{"compound": "triclinic Bi₂Te₃SeCl₈", "space_group": "P1", "method": "vdW-DF-cx", "remark": "doubtful: it includes the strain energy of another functional's geometry", "mixing energy relative to BiTe₂Cl₄ and BiSe₂Cl₄ in the P1̄ structure [meV atom⁻¹]": -7.339}